Q: What does r2SCAN on HSE06 geometries give for V<sub>Al</sub> in theta-Al<sub>2</sub>O<sub>3</sub> in C2/m, No. 12 (charge 0, spin 3/2, on the Al site with 4 O at a mean 1.77 Å, about C2 symmetry, nucleus: Al with 6 O at 1.85 to 2.02 Å, 1.9 Å from the atom with the most spin, mean of 4 alike) (remark: the ground state is unsure; the isotropic part lacks core polarization)?
A: The a<sub>iso</sub>(²⁷Al) is -8.17 MHz and the ²⁷Al dipolar hyperfine coupling b (A<sub>∥</sub> = a<sub>iso</sub> + 2b) is 0.35 MHz.